DFT results

## layer of atomic N on the (111) facet of Mo, 5.8 × 10¹⁴ N atoms/cm²
RPBE on rescaled rev-vdW-DF2 geometries results
remark: the same calculation in rev-vdW-DF2 missed its lab check on pure metals
average adsorption energy per N atom relative to NH3(g) − 3/2 H2(g), negative if exothermic: -0.33 eV